Computed values

Si3C (space group R3m), (11-20) slab, 4.9 Å film | LDA | E_vac − EF 5.2 eV
HfTaO4 (space group P4/mmm), (101) slab, 8.6 Å film | PBEsol | E_vac − EF 3.3 eV